Formula & Space group & Theory & Elongation of the equilibrium shape & Flatness of the equilibrium shape & Share of the equilibrium shape on its main form of face [%] & Mean surface energy of the equilibrium shape [J/m²] & Formation energy of a 5 nm particle [eV per atom] & Sphericity of the equilibrium shape \\
\hline
O$_{33}$Ta$_{28}$ & Cmmm, no. 65 & r2SCAN & 1.13 & 2.38 & 54 & 1.15 & -2.186 & 0.75 \\